DFT results

crystal & system & method & remark & axial ⁹¹Zr hyperfine coupling b (A∥ = a + 2b) [MHz] \\
\hline
monoclinic ZrO2 & lanthanum on the zirconium site (La(Zr)), charge +1, spin 1, about C1 symmetry, nucleus: Zr with 7 O at 2.03 to 2.33 Å, 3.96 Å from the atom with the most spin & DD-PBE0 on HSE06 geometries & a lower, rearranged state exists; the isotropic part lacks core polarization & -2.12 \\